crystal  case  functional  remark  EB(Ga 2p3/2) (adsorbate-free surface E_vac = 0, calibrated to one experimental line) [eV]
bare In0.5Ga0.5As(110)  surface Ga atom (bonded to 3 As, and to O of the adsorbate; 0.6 Å below the adsorbate-free surface's top heavy atom) beside intact adsorbed H2O, coverage 0.69 per nm²  HSE06 ΔSCF on r²SCAN+rVV10 geometries  its lab check passed, but had no case like this; the alloy is an ordered stand-in; its calibration, in a metal, may not carry over  1121.99